Si_Ta in a-Ta50C25N25 (mean over sites) was studied in PBEsol on r2SCAN geometries (remark: not checked against measurements; a learned potential made the glass; only 2 sites gave a value; sites were chosen for an easy hop of the host's atom), where its energy gained on bringing a Ta vacancy from far away to a neighbouring site equals 0.03 eV and its Ea(vacancy hop) − Ea(Ta self-hop), from barrier difference minus vacancy binding equals -1.29 eV.